Computed values

gaseous HfF4, name: hafnium tetrafluoride by binary-encounter-Bethe (BEB) theory on G0W0 levels//ωB97X-D3(BJ) (remark: not checked against measurements) → total ionisation cross section σ_ion for 500 eV electrons 5.02 Å², total ionisation cross section σ_ion for 1000 eV electrons 3.20 Å²